Calculated properties

formula & symmetry & case & method & remark & result \\
\hline
the aqueous cleavage of the Si-O bond of Si(CH3)2(OH)-OH (a cluster model of a low-k organosilicate) by H3PO4 & - & 3 further explicit waters, etchant at 1 mol/L, direct path with no adduct & ωB97M-V/SMD//B3LYP-D4 & this method missed its lab check & ΔG of the reactant complex vs. separated reactants (25 °C) 14.6 kJ/mol; activation free energy with respect to the isolated reactants at 25 °C (Si–O scission with new Si–O bond formation and 2 H transfers) 90.1 kJ/mol; ΔG of the product complex vs. separated reactants (25 °C) 4.7 kJ/mol \\
Ga3≡N• dangling bond near the Al$_{2}$SiO$_{5}$/GaN(0001) interface & - & 1.1 Å into the GaN from interface 2, the N face, (000-1), of GaN against Al2SiO5, total charge 0, reaction: N• + H2 → N-H + H & LC-ωPBE & one path at one site in one model; the start was held apart, and is no minimum; the released atom ends up bonded, not free; not checked against measurements & initial-state energy on the reaction path, measured from the bare neutral dangling bond and isolated H$_{2}$ 0.75 eV \\
gas-phase dissociative ionization e⁻ + CH2NHMe → MeN=CH2 + H⁺ + 2 e⁻ & - & parent molecule: methylaminomethyl radical & ωB97M-V//ωB97X-D3(BJ) & not checked against measurements & thermochemical onset at 0 K 14.96 eV \\
the reaction C2H5* → CH3CH* + H* on Si-terminated C54-TiSi2(111) & - & - & rev-vdW-DF2 & this method missed its lab check & forward barrier E$_{a}$,fwd, referenced to the adsorbed reactant 0.88 eV \\
NH3 adsorbed on bare rutile SnO2(110) & - & coverage 0.78 per nm², intact & r²SCAN+rVV10 & - & q$_{ads}$ (Bader, net) 0.17 e; VL shift upon adsorption -0.73 eV \\
In-Zn-O in the amorphous phase (In:Zn at. ratio 1:3) & - & Zn atom (bonded to 4 O at 1.88 to 2.17 Å), defect-free, quenched sample 1 & r²SCAN & such values missed their lab check; a learned potential made the glass; the sign means little, as η is near 1 & zinc-67 quadrupolar coupling C_Q -34.8 MHz; asymmetry η$_{Q}$ of the quadrupole coupling tensor 0.90 \\
reaction Ir(chd)* → Ir* + chd* on Ir(211) & - & chd: 1,3-cyclohexadiene & r²SCAN+rVV10//rev-vdW-DF2 & the same calculation in rev-vdW-DF2 missed its lab check; the barrier may be far too high, as the path may not begin at the reactant's lowest pose; DFT didn't follow the whole path & forward barrier E$_{a}$,fwd, referenced to the adsorbed reactant 0.96 eV \\
the gas-phase dissociative ionization e⁻ + TiCl4(PMe3) → TiCl4 + PMe3⁺ + 2 e⁻ & - & - & PBE0-D3(BJ)//ωB97X-D3(BJ) & not checked against measurements & thermochemical onset at 0 K 8.53 eV \\
niobium phosphide & #109 & freestanding [100]-oriented nanowire, 0.61 nm in diameter,, 6 atoms per repeat, as Nb3P3, 300 K, current along the wire & r²SCAN & not checked against measurements & ballistic conductance G$_{b}$ with E$_{F}$ shifted by -0.2 eV 4.99 G₀; ballistic conductance G$_{b}$ with E$_{F}$ shifted by -0.1 eV 4.96 G₀; ballistic conductance G$_{b}$ with E$_{F}$ shifted by +0.1 eV 4.99 G₀; ballistic conductance G$_{b}$ with E$_{F}$ shifted by +0.2 eV 4.78 G₀ \\
S substituting for Co at the coincidence interface of Si-terminated CoSi2(111) with bcc Ta(110) & - & one solute atom per 1.22 nm², matched at 5:8 surface cells, rotated by 24.7°, Ta strained by 0.5% and -1.5% & RPBE & not checked against measurements; an idealized interface, with no sites tried inside the Ta; the solute relaxes over 1 Å off that site & solute segregation energy to the energetically preferred site from a substitutional site in bulk CoSi$_{2}$ (negative if bound) -0.44 eV \\
an O vacancy with added F near the interface of amorphous Al2O3 on amorphous InGaZn4O7 & - & 1.9 Å into the amorphous Al2O3 from interface 1 & r²SCAN & one site in one model; a lower structure may be missing; not checked against measurements & ΔE$_{pass}$ relative to F$_{2}$ molecules, E$_{F}$ at mid-gap of a-InGaZn$_{4}$O$_{7}$ (negative = exothermic) -3.59 eV; ΔE of the reaction defect + HF → passivated defect + 1/2 H$_{2}$ at E$_{F}$ = midgap of amorphous InGaZn$_{4}$O$_{7}$ (ΔE < 0 exothermic) -0.77 eV \\
gaseous WCp & - & name: (cyclopentadienyl)tungsten & B2GP-PLYP-D3(BJ)//ωB97X-D3(BJ) & not checked against measurements; a ground state's spin is unsure; a structure keeps a stray imaginary mode & vertical IP 6.10 eV; E(neutral) − E(anion) with both at the neutral equilibrium geometry 0.79 eV \\
substitutional niobium at the Hf site in the 180° polarization domain wall lying on (100) in Pca2_1 HfO$_{2}$ & - & with the tetragonal pattern kept and the polar layers in register, charge +1, defect at (0, 0, 0) of the non-polar parent's cell, one defect per 51 Å² of wall & r²SCAN+rVV10 & not checked against measurements; the fixed cell favours places midway through a step; uncorrected for its images' field, which can attract the wall & energy of attraction between the defect and the domain wall (negative if they repel) 0.069 eV \\
β-gallium oxide & #12 & O$_\text{i}$–O$_\text{i}$ complex, in its lowest form at each charge & HSE & not checked against measurements & variation in defect formation energy with Fermi level at the top of the valence band, charge state +2, isotropic volume change of -1.5% 272 meV; variation in defect formation energy with Fermi level at the top of the valence band, charge state +2, isotropic volume change of +1.5% -266 meV; strain-induced shift in formation energy under -2% in-plane biaxial strain on (001), q = +2, E$_{F}$ = E$_{VBM}$ 435 meV; strain-induced shift in formation energy under +2% in-plane biaxial strain on (001), q = +2, E$_{F}$ = E$_{VBM}$ -224 meV; formation energy change ΔE$_{form}$ at the VBM for defect charge +2 (uniaxial stress ∥ [100], -1% strain) 0 meV; formation energy change ΔE$_{form}$ at the VBM for defect charge +2 (uniaxial stress ∥ [100], +1% strain) 4 meV \\
dissociative electron capture by gaseous Ru(C$_{2}$H$_{4}$)(CO)$_{2}$ to form the Ru(C$_{2}$H$_{4}$)(CO)⁻ anion and neutral CO & - & - & ωB97M-V//ωB97X-D3(BJ) & not checked against measurements & thermochemical onset at 0 K 0.62 eV \\
antipolar orthorhombic (Pbca) Hf0.5Zr0.5O2 with Ga on 6.25% of the cation sites and compensating vacancies on 1.56% of the O sites & - & clamped to the polar phase's (001) plane at -3% biaxial strain, in its own lowest orientation, one quasi-random Hf15Zr15Ga2O63 cell & DFT-LDA & not checked against measurements & ΔE relative to the polar Pca2_1 film -75.4 meV per formula unit \\
reaction W(CH3NCH2)(N(CH3)2)* → W(N(CH3)2)* + CH3NCH2* on W(110) & - & - & r²SCAN+rVV10//rev-vdW-DF2 & this method puts whole depositions too far uphill & reaction energy with each species adsorbed separately 0.69 eV \\
(0001) face of alpha-quartz SiO$_{2}$ bearing 9.7 geminal silanols per square nanometer & - & etch step (*O)2SiF2 + HCl(g) + H2O(g) → (*O)SiClF2 + *OH + H2O(g) (HCl breaking the Si-O back bond, with H2O as the proton's relay), 1.44 nm² cell & RPBE//r²SCAN+rVV10 & r2SCAN+rVV10 missed its lab check on barriers; a higher saddle may lie on the way; a lower adsorbed state, with the proton already passed, may exist; the saddle covers only a later part of the step & activation energy E$_{a}$ with respect to the adsorbed reactant state 2.22 eV \\
bare Ru(0001) & - & N atom (bonded to 2 C and Hf) of intact adsorbed Hf(NEtMe)4, coverage 0.63 per nm² & r²SCAN on r²SCAN+rVV10 geometries & - & Bader charge on N in the ground state -1.28 e \\
amorphous In-Ga-Zn oxide (In:Ga:Zn = 2:2:1) & - & In atom (bonded to 6 O at 2.10 to 2.35 Å), defect-free, quenched sample 8 & r²SCAN & such values missed their lab check, which had only other elements; a learned potential made the glass & QCC C_Q for In-115 -133 MHz; asymmetry η$_{Q}$ of the quadrupole coupling tensor 0.22 \\
electron-attachment-induced dissociation of gaseous NCl into Cl⁻ and a neutral nitrogen atom & - & - & PBE0-D3(BJ)//ωB97X-D3(BJ) & not checked against measurements & thermochemical onset at 0 K -0.52 eV \\
fluorine-terminated m-ZrO$_{2}$(001) with a bridging F density of 7.5 nm⁻² & - & surface O atom (bonded to 3 Zr; 1.8 Å below the surface's top heavy atom; one of 4 alike) & PBEsol ΔSCF on r²SCAN+rVV10 geometries & its lab check passed, but had no case like this & O 1s BE (vs. E$_{vac}$, one-point calibration to experiment) 536.17 eV; O 1s BE shift from the substrate signal -0.05 eV \\
Be on Sn's site in free-standing monolayer 1T-SnS2 & - & - & dielectric-dependent range-separated hybrid r²SCAN & one charge is never the lowest in HSE06 (negative U); such values missed their lab check & transition level ε(0/-1) measured from the VBM 2.91 eV; transition level ε(0/-1) measured down from the CBM 0.67 eV; (0/-1) charge transition level relative to the vacuum level -5.11 eV; transition level ε(-1/-2) measured from the VBM 2.51 eV; transition level ε(-1/-2) measured down from the CBM 1.08 eV; (-1/-2) charge transition level relative to the vacuum level -5.52 eV \\
first intermediate of Si–O bond scission in Si(OSiH$_{3}$)(OH)$_{2}$-OSiH$_{3}$ (SiO$_{2}$ cluster model) by aqueous HF$_{2}$⁻ & - & 3 further explicit waters, etchant at 1 mol/L, associative path; at this point: adduct & ωB97M-V/SMD//B3LYP-D4 & - & Wiberg bond order (WBO) of the silicon–oxygen bond to the leaving group 0.55; IAO atomic charge at the Si centre 1.89 e; IAO partial charge of the leaving oxygen atom -1.01 e; new-bond Si–F Wiberg index 0.43 \\
non-crystalline InGaZnO$_{4}$ formed by cooling at 3 kelvin per picosecond & - & O atom (neighbours In at 2.09 Å (which has 4 O), In at 2.16 Å (6 O), In at 2.17 Å (6 O), In at 2.39 Å (6 O)), defect-free, quenched sample 3, 1 eV broadening, energy scale calibrated to ZnO's measured peak & r²SCAN with a full core hole & not checked against measurements; a learned potential made the glass & oxygen K-edge photoabsorption cross section at peak 1 of 4 0.89 Mb; σ$_{peak}$ (O K-edge, 2nd of 4 peaks) 0.84 Mb; O K-edge XAS peak height (absolute cross section, 3rd of 4 peaks) 0.84 Mb; O K-edge XAS peak cross-section (peak 4 of 4) 0.37 Mb \\
substitutional nitrogen impurity (N_O) in amorphous In-Ga-Zn-O of composition In:Ga:Zn = 1:1:2 & - & at an O site originally bonded to Zn at 1.98 Å, In at 2.11 Å, Zn at 2.13 Å, In at 2.21 Å, Fermi level at the conduction band minimum, against ½N2 and ½O2 & r²SCAN & a learned potential made the glass; not checked against measurements, and a related check on crystals missed; a single hole may be bound too weakly; one site in one model & formation energy in charge state 0 4.59 eV \\
reaction Pt(MeCp)* + H* → Pt* + MeCpH* on Si-terminated PtSi(011) (axes b < a < c) & - & MeCpH: 1-methylcyclopentadiene & rev-vdW-DF2 & this method puts whole depositions too far uphill & reaction energy with each species adsorbed separately 0.19 eV \\
pristine Mo(110) & - & reaction GaMe3 → C3H8Ga* + H* (by C-H scission; GaMe3 = trimethylgallium) at a full inhibitor layer of (dimethylamino)trimethylsilane (bound by SiMe3(NMe2) → SiC5H14N* + ½ H2; 2.0 per nm²), 1.54 nm² cell, gas at 10 Pa & transition-state theory on rev-vdW-DF2//r²SCAN+rVV10 & not checked against measurements; from a constrained structure, not a true saddle; other bonds change too; the inhibitors move aside, over an unknown barrier; the top may be a constrained point on the way into the layer; with estimated vibrations & decadic logarithm of the rate coefficient in s⁻¹ for reaction out of the adsorbed state at 250 °C 4.6 \\
amorphous In-Ga-Zn oxide (In:Ga:Zn = 2:1:1) & - & Zn atom (bonded to 5 O; to 4 O without the defect; 2.94 Å from the defect) at an O vacancy (charge 0; the missing O was bonded to 2 In and 1 Ga; nearest metals Ga at 1.6 Å, In at 1.9 Å, In at 2.6 Å, Zn at 2.7 Å and Zn at 2.9 Å) & r²SCAN & not checked against measurements; a learned potential made the glass; with the core hole its sign may differ & initial-state Zn 1s core-level shift (CLS) from the mean Zn binding energy in the defect-free film -0.36 eV; initial-state ΔBE(Zn 1s) vs. the same atom without the defect -0.03 eV \\
In-Ga-Zn oxide (amorphous, 3:1:2 metal atomic ratio) & - & O atom (bonded to 4 In; 3.83 Å from the defect) at interstitial H (charge -1; as H on metal; nearest metals In at 1.7 Å, Ga at 2.9 Å, In at 3.0 Å, In at 3.4 Å and In at 3.4 Å) & LAK on r²SCAN geometries & such values missed their lab check; a learned potential made the glass; usually not the lowest form at this charge & ¹⁷O QCC (C_Q) 2.37 MHz \\
the gas-phase reaction Mo(EtCp)2H2 + NH3 → Mo(EtCp)H2(NH2) + EtCpH & - & - & PBE0-D3(BJ) & - & magnitude of the imaginary frequency at the transition state 1214 cm^-1; N-H distance of the breaking bond at the TS 1.390 Å; Mo-C distance of the breaking bond at the TS 3.031 Å; C···H separation in the TS structure for the nascent bond 1.302 Å; Mo···N separation in the TS structure for the nascent bond 2.136 Å \\
A15 Nb$_{3}$Te & - & r2SCAN structure & PBEsol + Boltzmann transport with a constant mean free path & the same calculation in r2SCAN missed its lab check & weak-field ordinary Hall coefficient at 295 K -2.69 ×10⁻¹⁰ m³/C \\